First-principles data

[r2SCAN] Sn diffusion along the coincidence interface of Cu(111) with C-terminated 3C-SiC(-1-1-1), matched at 13:9 surface cells, rotated by 13.9°, SiC strained by -1.4% and -1.4% (remark: this method missed its lab check; an idealized interface): energy of substitutional Sn relative to the lowest-energy Sn configuration there = 0.00 eV, E(Sn_Cu + V_Cu pair) − E(most stable Sn state there) = 0.32 eV
[PBEsol] Sn bulk diffusion in Mo (bcc) (remark: the same calculation in r2SCAN missed its lab check): energy of substitutional Sn relative to the lowest-energy Sn configuration there = 0.00 eV, E(Sn_Mo + V_Mo pair) − E(most stable Sn state there) = 2.34 eV